First-principles data

At the PBEsol level, the band of the antisymmetric Si-Cl stretch of Cl bonded to Si (2 modes per cell) at the reacting site after the step Si-H* + SiCl4 → Si-SiCl3* + HCl on Si(100)-(2×1), with one H on each dimer atom (1.2 nm² cell) (remark: not checked against measurements; the product may have lower forms) shows an infrared intensity I$_⊥$ (per cell, field perpendicular to the surface plane) of 3.8 km/mol.
At the r²SCAN+rVV10 level, the band of the Si-O stretch of OH bonded to Si (mixed with the motion of the slab's own bonds; the higher in wavenumber of 2 such; 2 modes per cell) at the reacting site before the step O-H* + O-Hf(C5H5)(NMe2)2* → (O)2Hf(C5H5)(NMe2)* + HNMe2 (earlier: HfCp(NMe2)3 binds at O-H and loses NMe2 as HNMe2) on amorphous SiO$_2$ with 4.1 OH/nm² (cell area 1.5 nm²) (remark: not checked against measurements; one small patch, and a learned potential made the glass) shows an infrared intensity I$_⊥$ (per cell, field perpendicular to the surface plane) of 360 km/mol.
At the PBEsol level, the band of the antisymmetric P-H stretch of PH2 bonded to Ge (one mode per cell) at the reacting site after the step PH3(g) → PH2* + H* (at two bonded surface atoms (bare Ge and bare Ge)) on otherwise H-covered Ge(110) (1.4 nm² cell) (remark: not checked against measurements; the product may have lower forms) shows an infrared intensity I$_⊥$ (per cell, field perpendicular to the surface plane) of 0.0 km/mol.
At the PBEsol level, the band of the C-H stretch of CH3 bonded to N (the highest in wavenumber of 3 such; one mode per cell) at the reacting site after the step N-H* + SiMe2(NMe2)2 → N-SiMe(NMe2)2* + CH4 on β-Si3N4(0001) with 6.0 NH2 and 6.0 NH per nm² (1.5 nm² cell) (remark: not checked against measurements; the product may have lower forms) shows an infrared intensity I$_⊥$ (per cell, field perpendicular to the surface plane) of 2.9 km/mol.
According to r²SCAN+rVV10, the band of the bend of OH bonded to two Hf (the lower in wavenumber of 2 such; one mode per cell) at the reacting site before the step O-H* + ZnEt2 → O-ZnEt* + C2H6 on hydroxylated ($\bar{1}$11) surface of monoclinic HfO$_2$ with 2.3 terminal OH/nm² and 2.3 bridging OH/nm² (cell area 1.3 nm²) (remark: not checked against measurements) has an infrared intensity I$_⊥$ (per cell, field perpendicular to the surface plane) of 34 km/mol.
According to PBEsol, the band of the bend of OH bonded to two Al (the 4th highest in wavenumber of 6 such; one mode per cell) on amorphous Al2O3 with 7.2 OH per nm² (1.1 nm² cell) (remark: not checked against measurements; one small patch, and a learned potential made the glass; rough, from few k-points) has a total in-plane IR intensity per cell (both components added) of 110 km/mol.
At the rev-vdW-DF2 level, the band of the antisymmetric Mo-O stretch of O bonded to Mo (one mode per cell) at the reacting site after the step Si-H* + MoO2Cl2 → Si-MoO2Cl* + HCl on Si$_{0.5}$Ge$_{0.5}$(100)-(2×1) at 1 ML H coverage (one H on each dimer atom) (cell area 1.2 nm²) (remark: not checked against measurements; one random arrangement of the alloy; the product may have lower forms) shows an infrared intensity I$_⊥$ (per cell, field perpendicular to the surface plane) of 10 km/mol.
At the r²SCAN+rVV10 level, the band of the umbrella of CH3 bonded to Si (mixed with the umbrella of CH3 bonded to Al and Si; 2 modes per cell) at the reacting site after the step SiMe3(NMe2) → SiMe3* + NMe2* on bare AlN(10-10) (cell area 0.9 nm²) (remark: not checked against measurements; the product may have lower forms) shows an infrared intensity I$_⊥$ (per cell, field perpendicular to the surface plane) of 12 km/mol.